DFT results

compound & space group & system & theory & remark & result \\
\hline
InLaTe2 & R3m, #160 & - & MACE-MPA-0 (machine-learned potential) & - & volume 38.3 Å³ per atom \\
Hf3ScAg4 & I4mm, #107 & - & PBEsol & - & elastic constant C33 154.9 GPa; elastic constant C44 79.76 GPa; ν_H 0.304; longitudinal wave velocity of the polycrystalline aggregate 4.142 km s⁻¹; polycrystalline shear wave velocity 2.198 km s⁻¹; Debye temperature Θ_D from the average sound velocity 274.6 K \\
Al & Cmcm, #63 & - & optB88-vdW & - & average DOS within approximately ±0.2 eV of the Fermi level 0.400 states/eV per atom; mean Fermi velocity ⟨v_F⟩ 12.42 10⁵ m/s \\
SnPb & P4/mmm, #123 & - & PBEsol & doubtful: differences from other cells or methods may come from unequal k-meshes, smearings or other settings & direction-averaged CLTE at 300 K 24.36 ppm/°C; average Grüneisen parameter at 300 K 2.581 \\
GaAlAsSb & Pmm2, #25 & P = 1.5 GPa & r2SCAN & doubtful: the pseudopotential, basis or grid may have caused an error & lowest zone-center optical phonon frequency (negative if imaginary) 77.25 1/cm \\
InGaBP3 & P3m1, #156 & - & PBEsol & - & Debye temperature Θ_D from the average sound velocity 412.1 K \\
Zr2PdBi3 & P-4m2, #115 & same cell size and shape as Zr2PdSb3 & HSE06 & - & lowest zone-center optical phonon frequency (negative if imaginary) 58.57 1/cm \\
Mn8BC3 & P422 & - & r2SCAN & - & heat of formation 0.29 eV/atom \\
YCuHfS4 & Imma, #74 & same cell size and shape as ScCuHfS4 & GAM & - & calculated minimum vertical band gap 0.151 eV \\
Hf3ZrO8 & P1 & - & PBEsol & - & ε_∞ (isotropic average) 5.230; n_avg (long-wavelength limit, mean over directions) 2.287 \\
B3 BeS & - & (110) in-plane biaxial strain of +1% & PBEsol & - & E(ε) − E(0) 1.864 meV/atom; average in-plane normal stress (+ tensile, − compressive) 2.138 GPa \\
ZnY3N & Pmmm & on the lattice of MgY3N & PBEsol & without LO-TO splitting & maximum zone-center phonon frequency (no LO-TO splitting) 387 1/cm \\